{"compound": "anti-bixbyite Mg3P2", "method": "r²SCAN shifted to the HSE06 gap", "refractive index at long wavelengths": 2.55, "electronic permittivity": 6.52, "refractive index at 589 nm": 2.76, "onset of direct absorption at 1 per μm [eV]": 3.16, "calculated onset above band gap [eV]": 0.92, "onset of direct absorption at 10 per μm [eV]": 3.63}
{"compound": "SrRu2Si2", "space_group": "#70", "method": "r2SCAN", "interband ε2 (3 eV)": 12, "interband ε2 (5 eV)": 5.8}
{"compound": "K2TiSnO4", "space_group": "#59", "method": "r²SCAN shifted to the HSE06 gap", "refractive index at 589 nm (along a)": 1.99, "refractive index at 589 nm (along b)": 2.07, "refractive index at 589 nm (along c)": 1.93}
{"compound": "LiAc3Co2O9", "space_group": "#164", "method": "r²SCAN+U", "electrons per atom (filled shells, Co 3d)": 6.9, "band centre from the valence band top (filled shells, Co 3d) [eV]": -3.51, "electrons per atom (filled shells, Ac 6d)": 1.0, "band centre from the valence band top (filled shells, Ac 6d) [eV]": -2.49, "electrons per atom (filled shells, Ac 5f)": 0.4, "band centre from the valence band top (filled shells, Ac 5f) [eV]": -2.17}
{"compound": "BaCeAgTe2Se", "space_group": "#63", "method": "r²SCAN+rVV10", "electron density of states mass [m_e]": 0.77, "effective density of conduction states at 300 K [per cm³]": 1.7e+19, "distance to the next conduction band of its spin [eV]": 0.13, "hole density of states mass [m_e]": 29, "effective density of valence states at 300 K [per cm³]": 3.9e+21, "distance to the next valence band of its spin [eV]": 0.00}
{"compound": "La2NiIr3Al4", "space_group": "#115", "system": "193Ir Mössbauer spectrum", "method": "r2SCAN", "mean isomer shift against Ir metal [mm/s]": 1.50}
{"compound": "YNi2Cu", "space_group": "R-3m", "method": "r2SCAN", "field gradient Vzz (Y) [×10²¹ V/m²]": -8.11, "field gradient's asymmetry (Y)": 0.00, "field gradient Vzz (Ni) [×10²¹ V/m²]": 4.40, "field gradient's asymmetry (Ni)": 0.00, "quadrupole coupling size (Ni) [MHz]": 17.2, "highest NQR line (Ni) [MHz]": 8.61}
{"compound": "In8Bi3", "space_group": "#12", "method": "r²SCAN+rVV10", "interband ε2 (3 eV)": 11, "interband ε2 (5 eV)": 1.7}
{"compound": "Zr4Ir7Si6", "space_group": "#229", "method": "r2SCAN", "mean Bader basin volume (Zr) [Å³]": 12.4, "mean Bader basin volume (Ir) [Å³]": 19.7, "mean Bader basin volume (Si) [Å³]": 12.4}
{"compound": "Ag2Bi2PdO6", "space_group": "#12", "method": "r2SCAN", "energy of formation [eV/atom]": -0.65}
{"compound": "MgMn3O(PO4)3", "space_group": "#11", "method": "r²SCAN+U", "elastic constant (C46) [GPa]": 1.2}
{"compound": "CsReOF6", "space_group": "#14", "method": "r2SCAN", "elastic constant (C11) [GPa]": 31.3, "elastic constant (C12) [GPa]": 10.0, "elastic constant (C13) [GPa]": 11.4, "elastic constant (C22) [GPa]": 18.3, "elastic constant (C23) [GPa]": 11.2, "elastic constant (C33) [GPa]": 23.7}
{"compound": "CaAgZn2Ga2", "space_group": "#164", "method": "r2SCAN", "elastic constant (C11) [GPa]": 138, "elastic constant (C12) [GPa]": 53.4, "elastic constant (C13) [GPa]": 31.4, "elastic constant (C33) [GPa]": 85.8, "elastic constant (C44) [GPa]": 27.7, "elastic constant (C14) [GPa]": 7.6}
{"compound": "C8H14CoO12", "space_group": "#2", "method": "r²SCAN+U+rVV10", "calculated least direct gap [eV]": 2.28}
{"compound": "Sc4TiN4", "space_group": "I4/m", "method": "r2SCAN", "remark": "metallic, and in good metals electrons carry most of the heat", "electronic thermal conductivity by Wiedemann Franz at 300 K [W/(m K)]": 24, "bulk over shear modulus": 1.43, "longitudinal sound speed [km/s]": 8.97, "transverse sound speed [km/s]": 5.39, "mean sound speed [km/s]": 5.97, "Debye temperature [K]": 769, "minimum lattice thermal conductivity [W/(m K)]": 2.1}
{"compound": "RbIn(PO4)(OH)", "space_group": "#96", "method": "r2SCAN", "density [g/cm³]": 4.16, "measured": "RbIn(PO4)(OH) (tetragonal): density 4.2 g/cm³ (calculated from X-ray cell)"}